{"formula": "pristine Ru(0001)", "case": "C atom (bonded to 2 H, C and I) of intact adsorbed EtI, coverage 0.99 × 10¹⁴ cm⁻²", "xc": "r²SCAN ΔSCF on r²SCAN+rVV10 geometries", "remark": "its lab check passed, but had no case like this; at best metastable, as a reacted form is lower", "C 1s binding energy (referenced to the Fermi level, calibrated to one measured line) [eV]": 283.91}
{"formula": "CuAu-I Ga0.5Al0.5As", "case": "Hf substituting for Ga, chemically ordered alloy", "xc": "DFT-HSE06", "remark": "this method missed its lab check", "most positive thermodynamically stable charge state [e]": 1, "lowest stable charge state q [e]": 0.00}